Simulation summary

Calculations on rhombohedral Cd<sub>3</sub>HgSb<sub>4</sub>As<sub>4</sub> [R3m, rhombohedral] (biaxially strained by +4.5% in the (0001) plane, cell otherwise fixed) with r2SCAN yield a minimum optical phonon frequency ω<sub>min</sub> at the Γ point (imaginary modes negative) of 29.74 cm-1. Calculations on orthorhombic ScTiAg<sub>2</sub> [Pmma, orthorhombic] with PBEsol (remark: doubtful) yield a magnetic moment per atom of 0.22 μB per atom. With RPA@r2SCAN, we obtain for trigonal HfZr<sub>2</sub>TaN<sub>4</sub> [P3m1, trigonal] a ΔE<sub>f</sub> of -1.61 eV per atom. With PBEsol, we obtain for L21 TaNi<sub>2</sub>Al (-0.5% isotropic strain within the (001) plane) a minimum optical phonon frequency ω<sub>min</sub> at the Γ point (imaginary modes negative) of 126.4 cm-1. Calculations on La3RuZn2 [P4/mmm] (-0.8% biaxial strain in the (001) plane) with r2SCAN yield an average volume per atom of 25.0 Å³/atom. Calculations on tetragonal Ba<sub>2</sub>SrNBi [P4/mmm, tetragonal] with HSE06 yield a calculated E<sub>g</sub>^dir of 0.279 eV. Calculations on W3Pt6Co2Cu [Cmmm] with optB88-vdW (remark: doubtful: it includes the strain energy of another functional's geometry) yield a WPt<sub>2</sub>Cu–WPt<sub>2</sub>Co mixing energy (P4/mmm endmembers as reference) of 13.04 meV atom⁻¹. Calculations on tetragonal Cs<sub>2</sub>NaAuO [P4/mmm, tetragonal] with PBEsol yield an average volume per atom of 30.7 Å³/atom. Calculations on trigonal GaAl<sub>2</sub>BP<sub>4</sub> [P3m1, trigonal] (+0.5% isotropic strain within the (0001) plane) with PBEsol on HSE06 bands + SOC yield an isotropic average of the electron mobility at T = 300 K of 324.3 cm² V⁻¹ s⁻¹, an electron mobility μ<sub>n</sub> (avg. in strained plane, T = 300 K) of 476.7 cm² V⁻¹ s⁻¹, a mobility of electrons along the normal to the strained plane at T = 300 K of 19.69 cm² V⁻¹ s⁻¹, a directionally averaged hole mobility at 300 K of 131.4 cm² V⁻¹ s⁻¹, an in-plane averaged hole mobility μ<sub>h</sub> (strained plane, T = 300 K) of 174.8 cm² V⁻¹ s⁻¹ and a hole mobility μ<sub>h</sub> normal to the plane of strain at 300 K of 44.63 cm² V⁻¹ s⁻¹. With HSE06, we obtain for pyrite-type GeN2 [Pa-3] a calculated band gap of 3.85 eV. With LDA, we obtain for Pd2PtAg [P4/mmm] a minimum optical phonon frequency ω<sub>min</sub> at the Γ point (imaginary modes negative) of 90.31 cm-1. Calculations on K2TeBr4I2 [I4/m] (+3% biaxial strain in the (001) plane) with TPSSh yield a calculated band gap of 2.37 eV. Calculations on orthorhombic BaAg<sub>2</sub>SiS<sub>4</sub> [I222, orthorhombic] (same cell size and shape as BaAg<sub>2</sub>SiSe<sub>4</sub>) with PBEsol (remark: without LO-TO splitting) yield a highest Γ-point phonon frequency of 459 cm-1. Calculations on monoclinic TaVW<sub>2</sub> [P2/m, monoclinic] with r2SCAN+SOC yield an average volume per atom of 15.7 Å³/atom. With HSEsol+SOC, we obtain for trigonal Li<sub>2</sub>BaCaSb<sub>2</sub> [P-3m1, trigonal] a calculated band gap of 0.61 eV. Calculations on orthorhombic TaVIr<sub>2</sub>O<sub>8</sub> [Immm, orthorhombic] (-1% isotropic strain within the (001) plane) with r2SCAN (remark: without LO-TO splitting) yield a highest Γ-point phonon frequency of 852 cm-1.